With PBEsol on rescaled r²SCAN geometries, we obtain for a freestanding 0.22-nm-thick (110)-oriented thin film of tetragonal Al3Ru2 (I4/mmm) (1 atom thick, at 300 K, current in the [1-1-1] direction) (remark: not checked against measurements) a width-normalised Sharvin conductance GSh/W of 2.45 G₀/nm, an area-specific ballistic conductance G_bal/A of 0.872 ×10¹⁵ S/m², a specific ballistic conductance (G/A) divided by its bulk value of 2.63, a conductivity ratio σ/σ_bulk assuming equal, constant relaxation times of 2.49 and a ballistic conductance fraction max(G↑, G↓)/(G↑ + G↓) of 50 %.